Calculated properties

Q: What does VASP (PBE) give for Br-exposed Si(001) with incorporated Bi at Δμ_Br = −0.1 eV?
A: The surface energy is 0.376 J/m², the clearing potential is -0.938 eV, the distance to a phase boundary is 0.80 eV and the segregation energy is -1.85 eV.